* Sn2SSe, sheet: PBE lowest optical phonon at the zone centre (negative if imaginary) 52.28 cm⁻¹
* AsGa2AlP4 (space group No. 115), lattice fixed to that of InGa2AlP4: PBEsol density of states at the Fermi level 0.163 states/eV per atom
* FeCuCl4, 2D sheet: PBEsol work function 6.10 eV
* HfPbSb2S2 (space group No. 99): PBE (remark: doubtful) density of states within about 0.2 eV of the Fermi level 0.025 states/eV per atom
* Ni3Co4FeMg18 (space group No. 8): PBE magnetic moment 0.19 μB per atom
* A15 niobium-germanium, +2% (110) biaxial strain: LDA density of states within about 0.2 eV of the Fermi level 1.198 states/eV per atom, energy relative to the unstrained cell 9.042 meV/atom, mean in-plane stress, positive in tension 4.946 GPa
* rubidium chloride (space group No. 225), lattice fixed to that of RbBr: r2SCAN theoretical band gap 5.15 eV; vs experimental value: unstrained RbCl (rock salt, Fm-3m): band gap = 8.5 eV (mostly low-temperature values)
* rock salt titanium monocarbide (space group No. 225): rSCAN formation energy -1.03 eV per atom; vs experimental value: formation enthalpy = -184.1 kJ/mol, or -0.954 eV/atom (298.15 K, oxygen bomb calorimetry)